- W2S3Se, sheet, +1.5% uniaxial strain along a shortest lattice vector: GFN1-xTB (tight binding) (remark: doubtful) orientationally averaged effective hole mass (harmonic average) 0.705 m₀
- PbHg4S5 (space group Imm2, No. 44), +1% (100) biaxial strain: PBE+D3 orientationally averaged effective hole mass (harmonic average) 1.619 m₀
- ScIn2GaO6 (space group R3): DFT-PBE (remark: doubtful) orientationally averaged effective hole mass (harmonic average) 1.918 m₀
- ordered Sn0.5Si0.5O2 (space group F-43m, No. 216): DFT-PBEsol (remark: doubtful) orientationally averaged effective hole mass (harmonic average) 2.499 m₀
- Sr2HfSnO6 (space group P4/m, No. 83): DFT-PBE orientationally averaged effective hole mass (harmonic average) 1.152 m₀, VRH shear modulus G 91.05 GPa, Hill Young's modulus EH 226.7 GPa, C11 244.5 GPa, C12 88.03 GPa
- ordered MgS0.5Se0.5 (space group R-3m, No. 166), +2.4% (11-20) biaxial strain: DFT (LDA) orientationally averaged effective hole mass (harmonic average) 0.382 m₀, strain energy Es 10.01 meV per atom, average in-plane stress (σxx + σyy)/2 (tensile > 0) 3.598 GPa
- CsAuAgCl3 (space group Ama2, No. 40), +2.4% (001) biaxial strain: DFT-PBE orientationally averaged effective hole mass (harmonic average) 3.667 m₀, strain energy Es 1.294 meV per atom, average in-plane stress (σxx + σyy)/2 (tensile > 0) 0.232 GPa
- ordered GaSe0.5S0.5, freestanding sheet: DFT (LDA) orientationally averaged effective hole mass (harmonic average) 2.698 m₀